{"compound": "Ga2Al2As3Sb", "space_group": "C2", "method": "GFN1-xTB (tight binding)", "remark": "without LO-TO splitting", "ω_max(Γ) [cm⁻¹]": 339}